We ran HISS on a (110)-oriented surface of Ti$_{5}$Ni$_{3}$ in P4/mmm, No. 123 (8.4 Å thin film) and found that its DOS near E$_{F}$ (about ±0.2 eV) is 0.617 states/eV per atom. When a (11$\bar{2}$0)-oriented surface of RuCoPbO$_{6}$ in P312, No. 149 (5.0 Å thin film) is calculated with r²SCAN, the net spin moment is 0.33 μB/atom. We ran GGA-PBEsol on ordered Ga$_{0.4}$Al$_{0.6}$P$_{0.2}$As$_{0.8}$ in Imm2, No. 44 and found that its polycrystalline longitudinal sound velocity is 5.630 km/s, its v$_{t}$ (polycrystal) is 3.207 km/s and its θ$_{D}$ from the mean sound velocity is 377.2 K. We ran r²SCAN on a neutral W vacancy (14-fold site) in Nb3W2Mo in P4mm (24-atom cell) and found that its DOS near E$_{F}$ (about ±0.4 eV) is 0.818 states/eV per atom. We ran MS1 on a nanosheet of HfSHBr in R3m, No. 160 (layer count 2) (remark: doubtful: the result may have an error that comes from the set-up or the analysis) and found that its effective mass of electrons is 2.51 m_e. We ran MACE-MPA-0 (machine-learned potential) on Al$_{3}$B$_{3}$N$_{3}$Sb$_{2}$P in P31m, No. 157 and found that its v$_{t}$ (polycrystal) is 3.216 km/s and its θ$_{D}$ from the mean sound velocity is 445.2 K. We ran r²SCAN+D3(BJ)+SOC on Al$_{16}$P$_{10}$SiAs$_{5}$ in P1, No. 1 (small pair separation) (remark: doubtful: it includes the strain energy of another functional's geometry) and found that its pair association energy (negative favors association) is -0.564 eV. We ran optPBE-vdW on the (100) surface of SrAgZn2In in Imm2 (4.3 Å film) and found that its vacuum work function is 3.58 eV. We ran optB88-vdW on a Hf substitutional on Ti (Hf$_{\mathrm{Ti}}$) in cubic Laves phase TiCo$_{2}$ (1/8 substitution) (remark: doubtful: it includes the strain energy of another functional's geometry) and found that its substitutional energy is -0.22 eV. We ran HSE06 on a (10$\bar{1}$0)-oriented surface of Fe$_{2}$CoNi$_{3}$ in P$\bar{3}$m1, No. 164 (6.4 Å thin film) and found that its calculated band gap E$_{g}$ is 0.00 eV. We ran MS-PBEl on ordered Cs$_{3.5}$Rb$_{0.5}$AsI in Pm, No. 6 (remark: doubtful: it includes the strain energy of another functional's geometry) and found that its formation enthalpy is -0.72 eV/atom. We ran r²SCAN+rVV10 on Na$_{2}$Cu$_{2}$CrTe$_{4}$ in C2/m, No. 12 and found that its formation enthalpy is -0.53 eV/atom.